First-principles data

## Tl4Au4Se2TeS [Imm2]
vdW-DF3-opt1 results
calculated band gap: 0.46 eV